DFT results

We ran r2SCAN+rVV10 on the reaction Hf(NMe2)4 → HfC8H24N4(H)* (in which the surface's O-H bond parts, with what it took from the surface in brackets; Hf(NMe2)4 = tetrakis(dimethylamido)hafnium) at a full inhibitor layer of isopropanol (bound by iPrOH + OH* → C3H7O* + H2O; 5.0 per nm²) on a-HfO2 slab with 6.7 surface OH per nm² (supercell area of 1.19 nm²) (remark: one patch of a glass that a learned potential made) and found that its Bader charge of the reacting O atom at the transition state is -1.31 e, its Bader charge of the reacting H atom at the transition state is 0.56 e and its Bader charge of the reacting N atom at the transition state is -1.21 e.
We ran r2SCAN+rVV10 on the reaction [C8H17O3P]H* + MoO2Cl2 → [C8H17O3P]MoO2Cl* + HCl at a full inhibitor layer of octylphosphonic acid (bound by OctPO3H2 + OH* → PC8H18O3* + H2O; 4.1 per nm²) on a-SiO2 slab with 4.1 surface OH per nm² (supercell area of 1.45 nm²) (remark: an unconfirmed saddle; one patch of a glass that a learned potential made; the slab has a lower form) and found that its Bader charge of the reacting O atom at the transition state is -1.47 e, its Bader charge of the reacting H atom at the transition state is 0.47 e, its Bader charge of the reacting Mo atom at the transition state is 2.59 e and its Bader charge of the reacting Cl atom at the transition state is -0.43 e.